LiAlTe2 (lithium aluminum telluride) in Pna2_1, No. 33 by HSE06 → computed band gap 3.15 eV
intermetallic Y2Co3 in Cmce, No. 64 by r2SCAN → density 6.52 g/cm³, cohesive energy 4.60 eV/atom, states at Fermi level 0.68 per eV per atom
CaO2 (calcium oxide) in Pnnm, No. 58 by r2SCAN → volume 12.4 Å³ per atom
W9H11 (tungsten hydride) in R-3m, No. 166 by r2SCAN → density 16.72 g/cm³, energy above competing phases 214 meV/atom, cohesive energy 4.66 eV/atom, states at Fermi level 0.23 per eV per atom